* diamond-cubic Ge (#227), F-Bi pair (F_i–Bi_Ge), using measured cell parameters, net charge 0: r²SCAN Bader partial charge q on one germanium atom lying 0.4 Å from the defect center 0.37 e, average net Bader charge of 3 germanium atoms at a distance of 2.5 Å from the defect centre 0.01 e, average net Bader charge of 3 germanium atoms at a distance of 4.0 Å from the defect centre 0.12 e, average net Bader charge of 3 germanium atoms at a distance of 4.2 Å from the defect centre -0.03 e, average net Bader charge of 3 germanium atoms at a distance of 4.7 Å from the defect centre 0.05 e, Bader partial charge q on one germanium atom lying 4.8 Å from the defect center 0.00 e